| Compound | System | Functional | Remark | Result |
|---|---|---|---|---|
| Ta vacancy in a stack of amorphous HfO2 between TaN(001) electrodes with 4.8 more O per nm² | in the interfacial atomic layer of the electrode at interface 1, 5 N and 1 O nearest neighbours, areal density 8.0×10¹³ cm⁻² | DFT (PBEsol) | one site in one model; includes a wider rearrangement of the stack; not checked against measurements | formation energy at the electrode's Fermi level (against bcc Ta) 0.69 eV |
| interstitial N in a stack of amorphous HfO2 between W(110) electrodes with 6.2 more O per nm² | 1.3 Å from the electrode's outer plane at interface 1, 8.8×10¹³ per cm² | hybrid DFT (HSE06) | one site in one model; includes a wider rearrangement of the stack; not checked against measurements | defect formation energy at the electrode Fermi level, referenced to N2 molecules -1.72 eV |
| interstitial H in a stack with an a-ZrO2 dielectric and Pt(111) top and bottom electrodes | N = 9.9×10¹³ cm⁻², 2.2 Å from the electrode's outermost plane at interface 1 | hybrid DFT (HSE06) | one site in one model; includes a wider rearrangement of the stack; run without spin; not checked against measurements | defect formation energy at the electrode Fermi level, referenced to H2 molecules -0.64 eV |
| Ti_Zr in the TiN(001)–m-ZrO2(010)–TiN(001) capacitor stack | 2.0 Å from the terminating plane of the electrode at interface 1, local bonding 1 N + 6 O, density per area 9.2×10¹³ cm⁻² | LAK | one site in one model; not checked against measurements | formation energy at the electrode's Fermi level (against hcp Ti and hcp Zr) 1.39 eV |
| Si on Mo's site in a stack of amorphous SiO2 between Mo(110) electrodes with 1.8 more O per nm² | in the electrode's outer plane at interface 1, at a site bonded to 6 Mo + 2 O, 8.9×10¹³ per cm² | DFT (PBEsol) | one site in one model; includes another atom's leaving its site; includes a wider rearrangement of the stack; not checked against measurements | formation energy at the electrode's Fermi level (against Si and bcc Mo) -1.36 eV |
| H interstitial in an electrode/dielectric/electrode stack of amorphous HfO2 between Ti3AlC(001) | 4.0 angstrom beneath interface no. 1 within the electrode, 7.2×10¹³ per square centimetre | DFT (PBEsol) | one site in one model; not checked against measurements | defect formation energy at the electrode Fermi level, referenced to H2 molecules -0.26 eV |
| oxygen vacancy defect in an amorphous Al2O3 capacitor with top and bottom Mo(110) electrodes | 2.5 Å from the terminating plane of the electrode at interface 2, local bonding 2 Al + 1 Mo, density per area 8.9×10¹³ cm⁻² | hybrid DFT (HSE06) | one site in one model; not checked against measurements | defect formation energy at the electrode Fermi level, referenced to O2 molecules 5.33 eV; ΔE(O at this site → O interstitial inside the metal electrode), negative if downhill 4.92 eV; E(O moved to nearer interface) − E(O at this site) 1.61 eV |
| interstitial O in a stack of monoclinic HfO2(010) between TiN(001) electrodes with 7.5 more O per nm² | 2.4 Å inside the electrode from interface 1, 9.4×10¹³ per cm² | DFT (PBEsol) | one site in one model; the defect moves or rebonds away from this site; includes a wider rearrangement of the stack; not checked against measurements | defect formation energy at the electrode Fermi level, referenced to O2 molecules -0.85 eV |
| single missing O atom in a stack of amorphous SiO2 between two TaN(001) electrodes with 4.0 further O atoms per nm² | 2-fold Si-coordinated site in a-SiO2, 3.9 Å from the electrode's outermost plane at interface 2, 8.0×10¹³ cm⁻² | DFT (r2SCAN) | one site in one model; not checked against measurements | defect formation energy at the electrode Fermi level, referenced to O2 molecules 4.57 eV; E(O moved to nearer interface) − E(O at this site) 0.83 eV |
| an O vacancy in a stack of amorphous HfO2 between Pt(111) electrodes | 9.4 Å from the electrode's outer plane at interface 1, in the amorphous HfO2, at a site bonded to 4 Hf, 9.9×10¹³ per cm² | DFT (r2SCAN) | one site in one model; includes a wider rearrangement of the stack; a lone defect's would differ; not checked against measurements | defect formation energy at the electrode Fermi level, referenced to O2 molecules 2.71 eV; ΔE(O at this site → O interstitial inside the metal electrode), negative if downhill 3.73 eV |
| H on O's site in a stack of amorphous Al2O3 between W(110) electrodes with 6.2 more O per nm² | 1.5 Å from the electrode's outer plane at interface 1, at a site bonded to 1 Al + 3 W, 8.8×10¹³ per cm² | DFT (r2SCAN) | one site in one model; the defect moves or rebonds away from this site; not checked against measurements | formation energy with the electron reservoir at the electrode Fermi level and H2 and O2 molecules as the atomic reservoirs 3.94 eV |
| N vacancy in a stack of amorphous HfO2 and amorphous SiO2 between TiN(001) electrodes with 1.7 more O per nm² | 4.2 Å inside the electrode from interface 1 (with the amorphous HfO2), at a site bonded to 6 Ti, 8.6×10¹³ per cm² | DFT (r2SCAN) | one site in one model; not checked against measurements | defect formation energy at the electrode Fermi level, referenced to N2 molecules 2.94 eV |
| N_O in the TiN(001)/a-Ta2O5/TiN(001) stack with 5.2 excess O per nm² | 2-fold Ta-coordinated site in a-Ta2O5, 9.9 Å from the electrode's outermost plane at interface 1, 8.6×10¹³ cm⁻² | hybrid DFT (HSE06) | one site in one model; not checked against measurements | formation energy with the electron reservoir at the electrode Fermi level and N2 and O2 molecules as the atomic reservoirs 3.95 eV |
| Si on Zr's site in a stack of orthorhombic Hf0.5Zr0.5O2 between W(001) electrodes with 6.0 more O per nm² | 3.5 Å from the electrode's outer plane at interface 1, in the orthorhombic Hf0.5Zr0.5O2, at a site bonded to 7 O, 7.5×10¹³ per cm² | LAK | one site in one model; the defect moves or rebonds away from this site; includes a wider rearrangement of the stack; far spins add noise; not checked against measurements | E_form at the electrode EF (vs. Si and hcp Zr) 3.99 eV |
| substitutional N at the O site in an amorphous Al2O3 stack between TiN(001) electrodes | 2.1 Å from the terminating plane of the electrode at interface 1, local bonding 3 Al + 1 Ti, density per area 8.6×10¹³ cm⁻² | hybrid DFT (HSE06) | one site in one model; includes a wider rearrangement of the stack; not checked against measurements | formation energy with the electron reservoir at the electrode Fermi level and N2 and O2 molecules as the atomic reservoirs 2.72 eV |
| interstitial O in a stack of amorphous Al2O3 between Pt(111) electrodes | 3.9 Å inside the electrode from interface 1, 9.9×10¹³ per cm² | DFT (PBEsol) | one site in one model; includes a wider rearrangement of the stack; not checked against measurements | defect formation energy at the electrode Fermi level, referenced to O2 molecules 1.06 eV |